DFT results

crystal	symmetry	case	method	result
Re2Ca2O7	Cmc21, #36	double counting: following, kelvin: 600	r²SCAN+DMFT at 600 K, paramagnetic	paramagnet's gap by DMFT 0.0 eV
alpha-Fe2SiO4	-	double counting: following, kelvin: 600	PBEsol+DMFT at 600 K, paramagnetic	paramagnet's gap by DMFT 3.5 eV; paramagnet's largest lasting local moment along one axis by DMFT 3.88 μB; largest instantaneous local moment along one axis by DMFT 3.90 μB
Al3NiCo4Fe2	R-3m, #166	double counting: fixed, kelvin: 600	r²SCAN+DMFT at 600 K with a fixed double counting, paramagnetic	paramagnet's gap by DMFT 0.0 eV; paramagnet's largest lasting local moment along one axis by DMFT 2.48 μB; largest instantaneous local moment along one axis by DMFT 2.71 μB
hexagonal Laves phase Co3Mn2Ge	-	double counting: fixed, kelvin: 600	r²SCAN+DMFT at 600 K with a fixed double counting, paramagnetic	paramagnet's gap by DMFT 0.0 eV; paramagnet's largest lasting local moment along one axis by DMFT 3.54 μB; largest instantaneous local moment along one axis by DMFT 3.71 μB
GaFe2B2	I41/amd, #141	double counting: fixed, kelvin: 600	r²SCAN+DMFT at 600 K with a fixed double counting, paramagnetic	paramagnet's gap by DMFT 0.0 eV
Ge2Ru3O10	Cmmm	double counting: fixed, kelvin: 600	r²SCAN+DMFT at 600 K with a fixed double counting, paramagnetic	paramagnet's gap by DMFT 0.0 eV; paramagnet's largest lasting local moment along one axis by DMFT 0.62 μB; largest instantaneous local moment along one axis by DMFT 1.63 μB